Computed values

Ga$_3$NPAs (Imm2, No. 44) by hybrid DFT (HSE06) => lattice parameter along the a axis 3.700 Å, cell parameter along the b axis 3.700 Å, cell parameter along the c axis 15.49 Å, theoretical density 5.155 g/cm³, mean nearest-neighbour (NN) spacing 2.213 Å, smallest interatomic separation 2.086 Å
K$_2$LiAlH$_6$ (Fm$\bar{3}$m, No. 225), point defect Na$_\text{Li}$, 1 of 4 replaced by DFT (r2SCAN) => lattice parameter along the a axis 7.833 Å, average distance from the dopant site to its 6 nearest neighbors 2.190 Å, relative change in volume per atom 2.741 %
Ta$_3$Mo$_2$ (I4/mmm, No. 139), point defect Mn$_\text{Mo}$, 1 of 10 replaced by DFT (r2SCAN) => lattice parameter along the a axis 3.215 Å, cell parameter along the c axis 16.16 Å, average distance from the dopant site to its 8 nearest neighbors 2.735 Å, relative change in volume per atom -1.123 %
Ta2NbIn2S6 (C2), Te substituting for S, 1 in 18 by DFT-PBEsol => lattice parameter along the a axis 9.997 Å, cell parameter along the b axis 5.768 Å, cell parameter along the c axis 8.737 Å, average distance from the dopant site to its 3 nearest neighbors 2.786 Å, relative change in volume per atom 2.832 %
AsTeS$_2$ (P1, No. 1), point defect I$_\text{S}$ (site 1 of 4), doped with 6.25% iodine by r2SCAN+D3(BJ) => lattice parameter along the a axis 4.607 Å, cell parameter along the b axis 5.850 Å, cell parameter along the c axis 8.859 Å, average distance from the dopant site to its 2 nearest neighbors 3.048 Å, relative change in volume per atom -0.523 %
scrutinyite-type SnO$_2$, point defect Au$_\text{Sn}$, 1 of 8 replaced by hybrid DFT (HSE06) => lattice parameter along the a axis 4.698 Å, cell parameter along the b axis 5.698 Å, cell parameter along the c axis 5.287 Å, average distance from the dopant site to its 6 nearest neighbors 2.075 Å, relative change in volume per atom -0.032 %
Ir$_2$NiCu$_2$Al$_5$ (Amm2, No. 38), point defect Si$_\text{Al}$ (next to 6 Al, 6 Cu and 2 Ni), 1 of 20 replaced by DFT (r2SCAN) => lattice parameter along the a axis 2.956 Å, cell parameter along the b axis 4.180 Å, cell parameter along the c axis 20.89 Å, average distance from the dopant site to its 14 nearest neighbors 2.683 Å, relative change in volume per atom -0.214 %
Cu$_4$In (C2/c, No. 15) by DFT (r2SCAN) => lattice parameter along the a axis 6.662 Å, cell parameter along the b axis 12.50 Å, cell parameter along the c axis 4.077 Å
WC-type RuB, point defect Zn$_\text{Ru}$, doped with 5.56% zinc by DFT (r2SCAN) => lattice parameter along the a axis 2.865 Å, cell parameter along the c axis 2.840 Å, average distance from the dopant site to its 6 nearest neighbors 2.235 Å, relative change in volume per atom 0.375 %
La5Sn3O (Fmmm), F substituting for O, 1 in 4 by DFT (r2SCAN) => lattice parameter along the a axis 12.32 Å, cell parameter along the b axis 12.33 Å, cell parameter along the c axis 14.57 Å, average distance from the dopant site to its 4 nearest neighbors 2.502 Å, relative change in volume per atom -0.239 %
Mg2GeO4 (I41/amd), Ti substituting for Mg, 1 in 8 by DFT (r2SCAN) => lattice parameter along the a axis 5.869 Å, cell parameter along the c axis 8.306 Å, average distance from the dopant site to its 6 nearest neighbors 2.085 Å, relative change in volume per atom 2.179 %
HfNb$_2$P (Cmcm, No. 63), point defect Ti$_\text{Hf}$, 1 of 6 replaced by DFT (r2SCAN) => lattice parameter along the a axis 3.499 Å, cell parameter along the b axis 9.853 Å, cell parameter along the c axis 8.011 Å, average distance from the dopant site to its 15 nearest neighbors 3.112 Å, relative change in volume per atom -0.911 %
Sc4In3AlN8 (Pm) by DFT (r2SCAN) => lattice parameter along the a axis 5.524 Å, cell parameter along the b axis 3.195 Å, cell parameter along the c axis 10.56 Å
Ba2Pt5Si (I4mm), In substituting for Si, 1 in 4 by DFT (r2SCAN) => lattice parameter along the a axis 5.944 Å, cell parameter along the c axis 10.60 Å, average distance from the dopant site to its 5 nearest neighbors 2.720 Å, relative change in volume per atom 2.845 %
HfZrTi2N4 (R-3m), O substituting for N (next to 3 Hf and 3 Ti), 6.25% O by DFT (r2SCAN) => lattice parameter along the a axis 3.128 Å, cell parameter along the c axis 30.38 Å, average distance from the dopant site to its 6 nearest neighbors 2.290 Å, relative change in volume per atom 0.246 %
Cd$_4$AsSe$_2$I (I$\bar{4}$2m, No. 121), point defect Sb$_\text{Se}$, 1 of 8 replaced by DFT (r2SCAN) => lattice parameter along the a axis 6.270 Å, cell parameter along the c axis 12.80 Å, average distance from the dopant site to its 4 nearest neighbors 2.769 Å, relative change in volume per atom 1.026 %
SrCaMgPSb (Cmc21) by DFT (r2SCAN) => lattice parameter along the a axis 4.427 Å, cell parameter along the b axis 16.83 Å, cell parameter along the c axis 7.703 Å
Ba3Zr2TaO9 (P-3m1), Y substituting for Zr, 1 in 4 by DFT (r2SCAN) => lattice parameter along the a axis 5.932 Å, cell parameter along the c axis 7.273 Å, average distance from the dopant site to its 6 nearest neighbors 2.223 Å, relative change in volume per atom 2.030 %
La$_5$Si$_2$Sb (Fmmm, No. 69), point defect Ge$_\text{Si}$, 1 of 8 replaced by DFT-PBEsol => lattice parameter along the a axis 11.35 Å, cell parameter along the b axis 11.36 Å, cell parameter along the c axis 14.07 Å, d$_{avg}$ (doped site to nearest atom) 2.761 Å, relative change in volume per atom 0.171 %
Cd$_2$Sn$_2$PSb$_3$ (C2, No. 5) by DFT (r2SCAN) => lattice parameter along the a axis 14.05 Å, cell parameter along the b axis 6.437 Å, cell parameter along the c axis 6.379 Å, theoretical density 5.506 g/cm³, mean nearest-neighbour (NN) spacing 2.665 Å, cell angle beta (conventional cell) 116.2 °
AgInTe$_2$ (I$\bar{4}$2d, No. 122), point defect S$_\text{Te}$, 1 of 16 replaced by DFT (r2SCAN) => lattice parameter along the a axis 6.488 Å, cell parameter along the c axis 12.70 Å, average distance from the dopant site to its 4 nearest neighbors 2.556 Å, relative change in volume per atom -1.983 %
B2 NiAl (Pm$\bar{3}$m, No. 221), point defect Pt$_\text{Al}$, 1 of 16 replaced by DFT (r2SCAN) => lattice parameter along the a axis 2.870 Å, average distance from the dopant site to its 8 nearest neighbors 2.579 Å, relative change in volume per atom 0.743 %
CoPtNi$_2$Si$_5$ (P3m1, No. 156), point defect Zn$_\text{Si}$ (site 5 of 5), 1 of 20 replaced by DFT (r2SCAN) => lattice parameter along the a axis 3.750 Å, cell parameter along the c axis 9.863 Å, average distance from the dopant site to its 4 nearest neighbors 2.405 Å, relative change in volume per atom 0.365 %
HfZr$_3$N (Pm$\bar{3}$m, No. 221) by DFT (r2SCAN) => lattice parameter along the a axis 4.549 Å, theoretical density 8.222 g/cm³, mean nearest-neighbour (NN) spacing 2.463 Å, average distance between N and its 6 nearest neighbours 2.275 Å